PBEsol ΔSCF on r²SCAN+rVV10 geometries predicts that a surface Zr atom (bonded to 5 O, and to Cl of the adsorbate; 1.0 Å below the adsorbate-free surface's top heavy atom; one of 2 alike) beside the adsorbed product of the step SiCl3* → SiCl2* + Cl* (earlier: Si2Cl6 dissociates at its bond to SiCl3; SiCl3 = trichlorosilyl) on clean (-111)-oriented monoclinic ZrO$_2$ surface (surface coverage 0.75 nm⁻²) (remark: its lab check passed, but had no case like this; its calibration, in a metal, may not carry over; the product may have lower forms; less sure for a transition metal in a compound) has a Zr 3d5/2 binding energy (referenced to the vacuum level of the adsorbate-free surface, calibrated to one measured line) of 186.64 eV.

r²SCAN ΔSCF on r²SCAN+rVV10 geometries predicts that a Zr atom (in Cl3Zr; bonded to 3 Cl, and to N of the surface) of the adsorbed product of the step ZrCl4 → ZrCl3* + Cl* on clean (100) surface of TiN (surface coverage 0.86 nm⁻²) (remark: its lab check passed, but had no case like this; its calibration, in a metal, may not carry over; the product may have lower forms; less sure for a transition metal in a compound) has a Zr 3d5/2 BE (vs. E$_F$, one-point calibration to experiment) of 180.33 eV.